Relaxed structures from a DFT study of Mn on Al's site at the Al core of the perfect 60° dislocation in AlAs (F-43m)

They can include metastable forms and reference structures, such as a clean host or a free molecule. Learned potentials proposed many of the starting structures, and made any amorphous part.

The defect in the dipole's cell (Al287As288Mn, net moment 4 μB), relaxed in r2SCAN:
576
Lattice="18.933 -19.7561 -0.9002 22.6942 19.7561 0.4501 0 0 16.0645" pbc="T T T"
As 24.823 -0.432 -0.276
Al 18.321 -2.855 -0.052
As 23.023 -3.704 -0.029
Al 25.331 -2.867 -0.023
As 20.883 -6.982 0.132
Al 23.193 -6.17 0.105
As 16.085 -3.741 0.061
As 30.358 -3.425 0.143
As 20.665 -16.867 0.224
Al 23.041 -16.036 0.214
As 23.21 -13.566 0.239
Al 25.571 -12.774 0.236
As 25.652 -10.282 0.186
Al 20.967 -9.446 0.224
Al 27.983 -9.442 0.231
As 27.978 -6.92 0.166
Al 16.265 -6.184 0.215
Al 30.313 -5.993 0.23
Al 16.142 -16.047 0.281
As 16.3 -13.592 0.342
Al 18.605 -12.738 0.283
As 18.654 -10.279 0.286
Al 14.08 -9.485 0.4
As 14.008 -7.059 0.4
Al 11.622 -3.01 0.427
Al 32.899 -2.762 0.448
As 11.118 -0.63 0.351
As 11.79 -10.304 0.527
Al 9.46 -6.377 0.632
As 40.476 -0.434 0.621
As 7.14 -7.062 0.741
As 33.579 -0.364 0.711
Al 35.972 0.437 0.653
As 9.448 -3.993 0.76
As 36.527 2.856 0.793
Al 5.163 -2.844 0.895
Al 34.496 7.041 0.913
Al 32.191 3.947 0.958
As 32.175 6.346 1.015
As 5.743 -0.43 1.089
Al 8.181 0.341 1.084
Al 1.218 0.452 1.064
As 8.856 2.757 1.133
As 29.928 3.116 1.071
Al 29.846 10.283 1.118
Al 11.359 3.464 1.243
As 11.334 6.012 1.223
Al 27.584 7.081 1.181
As 13.677 9.457 1.233
As 27.544 9.503 1.208
As 25.33 6.187 1.299
Al 13.664 6.935 1.29
As 20.683 9.449 1.329
Al 16.023 10.277 1.304
Al 22.99 10.291 1.302
As 23.047 12.75 1.335
As 16.09 12.765 1.309
Al 25.353 13.609 1.295
As 16.249 2.848 1.418
Al 18.559 3.688 1.447
Al 25.46 3.742 1.357
As 18.413 6.155 1.362
Al 20.722 6.986 1.355
Al 18.45 13.569 1.353
As 18.656 16.035 1.416
As 25.535 16.063 1.379
Al 21.033 16.887 1.423
As 14.412 -0.522 1.52
As 23.218 2.861 1.454
Al 16.655 0.397 1.619
As 21.359 -0.433 1.704
As 28.267 -0.367 1.722
Al 23.622 0.423 1.692
Al 21.796 -2.873 1.948
As 19.505 -3.676 1.975
As 26.622 -3.655 2.027
Al 30.255 0.919 2.005
As 24.408 -6.981 2.123
Al 19.693 -6.123 2.113
Al 14.914 -2.91 2.052
Al 28.966 -2.766 2.083
Al 19.556 -16.018 2.241
As 22.164 -10.254 2.211
Al 24.471 -9.464 2.18
As 17.421 -6.998 2.224
Al 26.731 -6.138 2.152
As 17.225 -16.897 2.277
As 19.738 -13.554 2.287
Al 22.072 -12.717 2.254
As 29.13 -10.324 2.263
Al 17.515 -9.445 2.304
As 31.483 -6.889 2.267
Al 15.203 -12.737 2.364
As 15.219 -10.297 2.398
Al 12.862 -6.264 2.425
Al 33.865 -6.137 2.412
As 12.738 -3.846 2.416
As 34.033 -3.655 2.464
Al 36.471 -2.866 2.528
Al 10.633 -9.535 2.553
As 10.603 -7.132 2.615
Al 39.403 0.428 2.638
As 37.027 -0.441 2.651
Al 6.051 -6.217 2.771
Al 8.444 -3.106 2.805
Al 32.657 0.696 2.758
Al 35.524 3.785 2.82
As 6.131 -3.784 2.88
As 33.23 3.064 2.939
As 35.6 6.212 2.903
Al 31.034 7.106 3.043
As 9.01 -0.733 3.108
As 2.294 -0.409 3.064
Al 4.675 0.441 3.094
As 5.245 2.869 3.118
Al 7.678 3.628 3.137
Al 28.777 3.903 3.108
As 30.998 9.513 3.105
As 7.792 6.12 3.151
As 28.741 6.312 3.172
Al 10.164 6.903 3.213
Al 12.512 10.333 3.224
Al 26.413 10.315 3.231
As 12.664 2.735 3.282
As 14.886 6.133 3.319
Al 24.175 7.01 3.312
As 17.195 9.448 3.32
As 24.128 9.46 3.302
Al 19.525 10.272 3.338
As 26.441 12.753 3.287
Al 13.131 0.271 3.429
As 26.608 2.902 3.368
Al 14.99 3.646 3.389
Al 22.048 3.704 3.449
As 21.892 6.16 3.367
Al 17.216 6.969 3.359
As 19.594 12.739 3.357
Al 21.923 13.581 3.353
As 22.13 16.04 3.421
Al 24.469 16.917 3.401
As 19.768 2.861 3.477
As 17.88 -0.432 3.672
As 24.818 -0.439 3.74
Al 20.152 0.414 3.675
Al 27.045 0.487 3.685
As 23.017 -3.713 3.985
Al 18.326 -2.865 3.978
Al 25.329 -2.875 3.993
As 20.841 -6.955 4.103
Al 23.173 -6.191 4.106
As 16.086 -3.741 4.081
As 20.667 -16.873 4.237
Al 23.043 -16.041 4.228
As 25.628 -10.285 4.216
Mn 20.95 -9.443 4.234
As 27.971 -6.924 4.183
Al 16.264 -6.184 4.235
Al 30.307 -5.997 4.247
As 30.355 -3.429 4.16
Al 16.14 -16.05 4.298
As 23.212 -13.575 4.254
Al 25.569 -12.777 4.255
Al 18.604 -12.729 4.307
As 18.607 -10.27 4.338
Al 27.966 -9.447 4.255
As 16.296 -13.593 4.36
Al 14.07 -9.486 4.415
As 14.007 -7.059 4.417
Al 11.622 -3.011 4.443
As 11.118 -0.63 4.367
As 11.781 -10.305 4.54
Al 32.897 -2.763 4.464
Al 9.46 -6.377 4.648
As 40.476 -0.437 4.636
As 33.575 -0.365 4.727
Al 35.97 0.435 4.669
As 7.14 -7.062 4.756
As 9.449 -3.993 4.776
As 36.525 2.855 4.81
Al 5.163 -2.844 4.911
Al 34.492 7.04 4.928
Al 32.189 3.944 4.974
As 32.172 6.344 5.03
As 5.743 -0.43 5.105
Al 8.181 0.341 5.1
Al 1.219 0.449 5.077
As 8.855 2.757 5.149
As 29.926 3.112 5.088
Al 29.845 10.282 5.133
As 11.333 6.011 5.24
Al 27.582 7.08 5.197
As 27.543 9.502 5.223
Al 11.358 3.464 5.26
As 25.329 6.185 5.315
Al 13.663 6.935 5.307
As 20.684 9.448 5.345
As 13.676 9.456 5.25
Al 16.022 10.277 5.321
Al 22.99 10.291 5.318
As 16.089 12.765 5.325
Al 25.353 13.609 5.31
As 16.248 2.847 5.434
Al 25.458 3.739 5.373
As 18.412 6.154 5.378
Al 20.722 6.985 5.371
As 23.047 12.749 5.351
Al 18.449 13.569 5.369
As 18.655 16.034 5.432
As 25.535 16.062 5.395
Al 21.032 16.886 5.439
As 14.412 -0.523 5.536
As 23.216 2.856 5.47
Al 18.559 3.687 5.464
Al 16.655 0.396 5.637
As 21.355 -0.443 5.72
As 28.263 -0.373 5.739
Al 23.618 0.417 5.709
As 19.51 -3.711 6.007
As 26.615 -3.664 6.044
Al 21.793 -2.885 5.966
Al 30.252 0.914 6.021
As 24.385 -6.997 6.135
Al 19.695 -6.175 6.134
Al 14.913 -2.91 6.071
Al 28.96 -2.772 6.099
Al 24.42 -9.483 6.21
As 17.411 -7.007 6.246
Al 26.714 -6.15 6.165
As 17.219 -16.906 6.292
Al 19.552 -16.04 6.254
As 19.73 -13.584 6.298
Al 22.07 -12.78 6.283
As 22.107 -10.34 6.25
As 29.127 -10.326 6.28
Al 17.455 -9.458 6.323
As 31.481 -6.89 6.283
Al 15.191 -12.742 6.379
As 15.175 -10.304 6.423
Al 12.862 -6.265 6.442
Al 33.864 -6.138 6.428
As 12.737 -3.846 6.433
As 34.032 -3.656 6.48
Al 36.469 -2.868 6.544
Al 10.631 -9.535 6.569
As 10.603 -7.133 6.631
As 37.024 -0.443 6.666
Al 39.4 0.421 6.653
Al 6.052 -6.217 6.787
Al 8.444 -3.106 6.821
Al 32.654 0.694 6.776
Al 35.519 3.781 6.836
As 6.132 -3.784 6.896
As 35.59 6.207 6.918
As 33.226 3.061 6.955
As 9.011 -0.733 7.123
As 2.294 -0.411 7.08
Al 4.676 0.438 7.11
As 5.245 2.866 7.135
Al 28.777 3.904 7.123
Al 31.033 7.106 7.059
As 30.997 9.513 7.121
Al 7.678 3.627 7.155
As 7.791 6.118 7.169
As 28.741 6.312 7.188
Al 10.163 6.902 7.231
Al 12.51 10.332 7.24
Al 26.413 10.315 7.247
As 12.663 2.734 7.299
As 14.886 6.132 7.335
Al 24.175 7.009 7.328
As 17.196 9.447 7.336
As 24.128 9.459 7.318
As 26.442 12.752 7.303
Al 13.129 0.271 7.445
As 26.609 2.903 7.383
Al 14.99 3.645 7.405
As 21.892 6.159 7.382
Al 17.216 6.969 7.375
Al 19.525 10.271 7.354
As 19.594 12.738 7.373
Al 21.924 13.581 7.369
As 22.13 16.04 7.437
Al 24.469 16.916 7.417
As 19.767 2.858 7.493
Al 22.048 3.702 7.466
As 17.88 -0.439 7.688
Al 20.151 0.41 7.691
Al 27.044 0.489 7.701
As 24.819 -0.439 7.757
As 23.018 -3.716 8.002
Al 18.326 -2.872 7.995
Al 25.325 -2.874 8.009
Al 23.183 -6.185 8.131
As 16.084 -3.742 8.099
As 25.62 -10.287 8.234
Al 20.937 -9.476 8.227
As 20.876 -7.007 8.151
As 27.967 -6.925 8.196
As 30.353 -3.43 8.175
As 20.666 -16.881 8.255
Al 16.137 -16.054 8.312
Al 23.045 -16.059 8.254
As 23.218 -13.599 8.286
Al 18.594 -12.752 8.307
Al 25.568 -12.782 8.273
As 18.625 -10.294 8.308
Al 27.962 -9.447 8.269
Al 16.261 -6.186 8.254
Al 30.305 -5.998 8.262
As 16.289 -13.599 8.373
Al 14.055 -9.486 8.443
As 14.004 -7.059 8.437
As 11.117 -0.629 8.384
Al 11.622 -3.01 8.459
Al 32.896 -2.764 8.48
As 11.771 -10.306 8.562
Al 9.46 -6.377 8.665
As 33.575 -0.366 8.744
As 40.476 -0.439 8.653
Al 35.969 0.433 8.685
As 7.14 -7.062 8.773
As 9.448 -3.994 8.792
As 36.522 2.852 8.825
Al 5.163 -2.845 8.927
Al 34.489 7.039 8.946
Al 32.188 3.944 8.99
As 32.17 6.343 9.046
As 5.743 -0.431 9.122
Al 8.181 0.34 9.116
Al 1.219 0.443 9.095
As 29.926 3.113 9.104
Al 29.845 10.282 9.15
As 8.855 2.756 9.166
Al 27.583 7.08 9.213
As 27.543 9.502 9.24
Al 11.358 3.464 9.276
As 11.333 6.011 9.256
As 25.329 6.186 9.331
Al 13.664 6.935 9.322
As 13.676 9.456 9.266
Al 16.022 10.277 9.336
Al 22.991 10.29 9.334
As 16.089 12.764 9.341
Al 25.353 13.608 9.327
As 16.249 2.845 9.45
Al 25.459 3.74 9.389
As 18.413 6.153 9.394
Al 20.722 6.984 9.387
As 20.684 9.448 9.36
As 23.047 12.749 9.367
Al 18.449 13.568 9.385
As 18.655 16.033 9.448
As 25.535 16.062 9.411
As 23.217 2.857 9.486
Al 18.559 3.686 9.479
Al 21.032 16.884 9.455
As 14.411 -0.523 9.552
As 21.357 -0.442 9.737
Al 16.655 0.393 9.652
Al 23.619 0.419 9.725
As 28.264 -0.37 9.754
As 19.516 -3.719 10.02
Al 21.795 -2.883 9.981
Al 30.253 0.916 10.037
As 26.618 -3.659 10.06
Al 14.912 -2.911 10.087
Al 28.962 -2.769 10.115
Al 24.435 -9.462 10.231
As 24.398 -6.982 10.157
Al 19.706 -6.178 10.157
Al 26.725 -6.142 10.184
As 17.22 -16.903 10.307
Al 19.553 -16.037 10.269
As 19.727 -13.577 10.309
Al 22.057 -12.748 10.278
As 22.106 -10.279 10.25
As 29.126 -10.326 10.295
Al 17.491 -9.463 10.321
As 17.422 -7.013 10.258
As 31.481 -6.89 10.297
Al 15.194 -12.742 10.394
As 15.203 -10.303 10.428
Al 33.864 -6.138 10.443
Al 12.861 -6.263 10.46
As 12.735 -3.845 10.45
As 34.032 -3.656 10.496
Al 10.628 -9.534 10.591
As 10.602 -7.132 10.649
Al 36.47 -2.868 10.56
As 37.025 -0.443 10.683
Al 39.401 0.422 10.669
Al 6.052 -6.217 10.803
Al 8.443 -3.106 10.837
Al 32.654 0.695 10.791
As 6.131 -3.784 10.913
Al 35.52 3.783 10.852
As 35.593 6.209 10.934
As 33.227 3.062 10.971
As 9.01 -0.733 11.14
As 2.295 -0.413 11.099
Al 4.677 0.433 11.13
Al 28.777 3.905 11.14
Al 31.033 7.107 11.076
As 30.995 9.514 11.14
As 5.249 2.859 11.159
Al 7.679 3.625 11.172
As 7.793 6.117 11.187
As 28.741 6.313 11.204
Al 10.164 6.902 11.247
As 12.664 2.734 11.314
As 14.886 6.132 11.35
Al 24.176 7.01 11.344
As 24.128 9.46 11.335
Al 12.51 10.333 11.255
Al 26.414 10.315 11.264
As 26.441 12.753 11.319
As 26.609 2.905 11.399
Al 14.99 3.646 11.42
As 21.892 6.16 11.399
Al 17.217 6.969 11.39
As 17.197 9.447 11.351
Al 19.526 10.271 11.369
As 19.594 12.738 11.389
Al 21.924 13.58 11.385
Al 24.469 16.914 11.434
Al 13.129 0.271 11.461
As 19.768 2.859 11.509
Al 22.048 3.703 11.481
As 22.13 16.039 11.454
As 17.881 -0.441 11.702
Al 20.151 0.412 11.707
Al 27.046 0.491 11.717
As 24.821 -0.436 11.773
As 23.021 -3.709 12.02
Al 18.328 -2.875 12.006
Al 25.329 -2.87 12.026
As 16.087 -3.746 12.112
As 25.624 -10.282 12.248
As 20.882 -6.993 12.179
As 27.973 -6.922 12.214
Al 23.192 -6.175 12.153
As 30.356 -3.427 12.191
As 20.666 -16.874 12.27
Al 16.139 -16.052 12.328
Al 23.041 -16.041 12.262
As 23.207 -13.57 12.287
Al 25.567 -12.776 12.286
Al 18.598 -12.747 12.325
As 18.637 -10.289 12.325
Al 20.943 -9.456 12.257
Al 27.966 -9.444 12.285
Al 16.268 -6.19 12.267
Al 30.309 -5.995 12.279
As 16.293 -13.596 12.388
As 14.01 -7.06 12.45
As 11.116 -0.628 12.401
Al 14.074 -9.488 12.451
Al 11.62 -3.009 12.476
Al 32.897 -2.763 12.496
As 11.785 -10.304 12.575
Al 9.46 -6.377 12.681
As 40.476 -0.437 12.669
Al 35.97 0.435 12.701
As 7.14 -7.062 12.79
As 9.447 -3.993 12.809
As 33.575 -0.365 12.76
As 36.524 2.854 12.841
Al 5.163 -2.846 12.945
Al 32.191 3.946 13.007
Al 34.493 7.041 12.962
As 5.744 -0.434 13.142
Al 8.183 0.339 13.133
Al 1.219 0.448 13.111
As 29.928 3.116 13.12
As 32.173 6.346 13.063
As 8.857 2.755 13.183
Al 27.583 7.081 13.23
Al 29.846 10.283 13.168
Al 11.36 3.463 13.292
As 11.335 6.01 13.272
As 25.33 6.187 13.347
Al 13.665 6.935 13.338
As 13.679 9.456 13.279
As 27.543 9.503 13.257
Al 25.353 13.608 13.343
Al 25.46 3.742 13.405
As 18.413 6.155 13.41
Al 20.722 6.985 13.403
As 20.684 9.449 13.377
Al 16.024 10.277 13.351
Al 22.991 10.291 13.35
As 23.047 12.749 13.384
As 16.09 12.765 13.356
Al 18.45 13.569 13.4
As 25.534 16.062 13.429
As 16.249 2.848 13.464
As 23.218 2.859 13.502
Al 18.559 3.688 13.495
As 18.655 16.034 13.464
Al 21.033 16.885 13.471
As 14.412 -0.523 13.566
Al 16.654 0.396 13.663
Al 23.621 0.422 13.741
As 21.358 -0.438 13.753
As 28.267 -0.367 13.77
As 19.515 -3.71 14.036
Al 21.796 -2.878 13.998
As 26.621 -3.655 14.077
Al 14.912 -2.911 14.099
Al 28.965 -2.766 14.132
Al 30.254 0.919 14.054
Al 24.444 -9.457 14.249
As 24.404 -6.977 14.176
Al 19.707 -6.167 14.181
Al 26.731 -6.138 14.201
As 17.222 -16.9 14.324
Al 19.554 -16.03 14.286
As 19.729 -13.57 14.328
Al 22.06 -12.738 14.296
As 22.113 -10.269 14.266
As 29.137 -10.325 14.305
Al 17.504 -9.46 14.344
As 17.425 -7.01 14.275
As 31.485 -6.888 14.314
Al 15.199 -12.74 14.412
As 15.215 -10.301 14.444
Al 12.863 -6.264 14.472
Al 33.866 -6.137 14.459
As 12.735 -3.846 14.464
As 34.034 -3.655 14.512
Al 10.637 -9.534 14.604
Al 36.471 -2.866 14.576
As 10.604 -7.132 14.664
As 37.027 -0.441 14.698
Al 39.402 0.425 14.685
Al 6.051 -6.218 14.82
Al 32.656 0.696 14.808
As 6.131 -3.785 14.93
Al 8.443 -3.106 14.854
Al 35.523 3.784 14.869
As 33.23 3.064 14.987
As 35.598 6.211 14.95
As 2.293 -0.408 15.115
Al 4.675 0.441 15.143
Al 31.036 7.107 15.092
As 9.011 -0.733 15.157
As 5.244 2.871 15.169
Al 7.679 3.627 15.186
Al 28.778 3.907 15.156
As 7.792 6.119 15.199
As 28.743 6.315 15.22
As 31.001 9.515 15.155
As 12.665 2.734 15.331
Al 10.165 6.903 15.261
Al 12.517 10.334 15.268
Al 26.413 10.315 15.281
As 26.441 12.753 15.336
As 26.611 2.906 15.415
Al 14.991 3.646 15.437
As 14.886 6.133 15.367
As 21.893 6.162 15.415
Al 17.217 6.969 15.406
Al 24.176 7.01 15.36
As 17.196 9.448 15.368
As 24.128 9.461 15.351
Al 19.526 10.272 15.386
As 19.594 12.739 15.406
Al 21.924 13.581 15.401
Al 13.131 0.271 15.477
As 19.769 2.863 15.525
Al 22.049 3.705 15.497
As 22.13 16.041 15.47
Al 24.468 16.917 15.451
As 17.878 -0.427 15.714
Al 20.152 0.416 15.722
Al 27.048 0.493 15.733
